First-principles data

| Formula | Symmetry | Theory | Result |
|---|---|---|---|
| KPuBr5 | C2/c | r2SCAN+U | sizes of spin moments (with spin-orbit coupling, Pu) 3.81 μB; net spin moment (with spin-orbit coupling) 3.86 μB per formula unit |
| Sr2Sc2Bi2S | I4/mmm | r2SCAN+rVV10 | sizes of spin moments (with spin-orbit coupling, Sc) 0.34 μB; net spin moment (with spin-orbit coupling) 1.60 μB per formula unit |
| MnPd6Au | P4/mmm, tetragonal | r²SCAN | sizes of spin moments (with spin-orbit coupling, Mn) 4.17 μB |
| FeUCl6 | C2/m, monoclinic | r2SCAN+U+rVV10 | sizes of spin moments (with spin-orbit coupling, Fe) 3.61 μB; sizes of spin moments (with spin-orbit coupling, U) 1.75 μB; net spin moment (with spin-orbit coupling) 2.11 μB per formula unit |
| Ba2CuTaO6 | Fm-3m, cubic | r²SCAN | sizes of spin moments (with spin-orbit coupling, Cu) 0.98 μB |
| MgPt2O6 | P-31m, trigonal | r²SCAN | sizes of spin moments (with spin-orbit coupling, Pt) 0.23 μB; sizes of spin moments (with spin-orbit coupling, O) 0.19 μB; net spin moment (with spin-orbit coupling) 1.78 μB per formula unit |
| PuRe2SiC | Cmcm | r²SCAN | sizes of spin moments (with spin-orbit coupling, Pu) 4.33 μB |
| MnPt2Se6 | C2/m, monoclinic | r2SCAN+rVV10 | sizes of spin moments (with spin-orbit coupling, Mn) 3.27 μB |
| Rb3La2PuS6 | C2/m, monoclinic | r2SCAN+rVV10 | sizes of spin moments (with spin-orbit coupling, Pu) 4.57 μB; net spin moment (with spin-orbit coupling) 4.86 μB per formula unit |
| Ta6VFe | I4/mmm | r²SCAN | sizes of spin moments (with spin-orbit coupling, V) 1.03 μB; net spin moment (with spin-orbit coupling) 1.21 μB per formula unit |
| L11 CoPt | - | r²SCAN | sizes of spin moments (with spin-orbit coupling, Co) 2.08 μB; sizes of spin moments (with spin-orbit coupling, Pt) 0.31 μB; net spin moment (with spin-orbit coupling) 2.22 μB per formula unit |
| Ba2UMg2As4 | C2/m, monoclinic | r2SCAN+rVV10 | sizes of spin moments (with spin-orbit coupling, U) 2.00 μB |
| NaTlOsF6 | P312 | r²SCAN | sizes of spin moments (with spin-orbit coupling, Os) 0.94 μB; net spin moment (with spin-orbit coupling) 1.88 μB per formula unit |
| La2MnAuN | P4/mmm | r²SCAN | sizes of spin moments (with spin-orbit coupling, Mn) 2.98 μB |
| TaMnP | P-62m, hexagonal | r²SCAN | sizes of spin moments (with spin-orbit coupling, Mn) 2.37 μB; net spin moment (with spin-orbit coupling) 0.73 μB per formula unit |
| Hf4MnCu | P4/mmm, tetragonal | r²SCAN | sizes of spin moments (with spin-orbit coupling, Mn) 3.74 μB; net spin moment (with spin-orbit coupling) 3.58 μB per formula unit |
| Ra2VSe4 | P21/m, monoclinic | r2SCAN+rVV10 | sizes of spin moments (with spin-orbit coupling, V) 0.97 μB |
| WCr3Ir4 | I4/mmm, tetragonal | r²SCAN | sizes of spin moments (with spin-orbit coupling, W) 0.22 μB |
| Tl2Gd3Cu5S8 | Cm | r²SCAN | sizes of spin moments (with spin-orbit coupling, Gd) 6.92 μB |
| Cs2TlCu2Cl6 | C2/m | r2SCAN+rVV10 | sizes of spin moments (with spin-orbit coupling, Cu) 0.32 μB; net spin moment (with spin-orbit coupling) 1.00 μB per formula unit |
| CoSbO2Br | P21/m, monoclinic | r2SCAN+U+rVV10 | sizes of spin moments (with spin-orbit coupling, Co) 2.59 μB |
| Ra2MgPtO6 | Fm-3m, cubic | r²SCAN | sizes of spin moments (with spin-orbit coupling, Pt) 0.49 μB; sizes of spin moments (with spin-orbit coupling, O) 0.18 μB; net spin moment (with spin-orbit coupling) 1.84 μB per formula unit |
| CoW3(PO4)6 | R3, rhombohedral | r2SCAN+U | sizes of spin moments (with spin-orbit coupling, Co) 2.65 μB; net spin moment (with spin-orbit coupling) 1.15 μB per formula unit |
| NaCrSnF6 | P-31c, trigonal | r2SCAN+U | sizes of spin moments (with spin-orbit coupling, Cr) 2.42 μB; net spin moment (with spin-orbit coupling) 3.00 μB per formula unit |
| NaUBr6 | C2, monoclinic | r2SCAN+U | sizes of spin moments (with spin-orbit coupling, U) 1.13 μB |
| KTl2CuCl5 | I4cm, tetragonal | r2SCAN+U+rVV10 | sizes of spin moments (with spin-orbit coupling, Cu) 0.53 μB |
| Ra2CrPaO6 | Fm-3m, cubic | r2SCAN+U | sizes of spin moments (with spin-orbit coupling, Cr) 2.48 μB |
| V3Fe2Pt3 | Immm, orthorhombic | r²SCAN | sizes of spin moments (with spin-orbit coupling, Fe) 2.94 μB; net spin moment (with spin-orbit coupling) 3.79 μB per formula unit |
| KNaEuTaO5 | P4/nmm, tetragonal | r²SCAN | sizes of spin moments (with spin-orbit coupling, Eu) 6.00 μB |
| LiGdPtSn | F-43m, cubic | r²SCAN | sizes of spin moments (with spin-orbit coupling, Gd) 7.05 μB |
| NiPt12Ga3 | P4/mmm | r²SCAN | sizes of spin moments (with spin-orbit coupling, Ni) 1.11 μB |
| Hg3MnTe4 | P-43m, cubic | r2SCAN+rVV10 | sizes of spin moments (with spin-orbit coupling, Mn) 4.34 μB |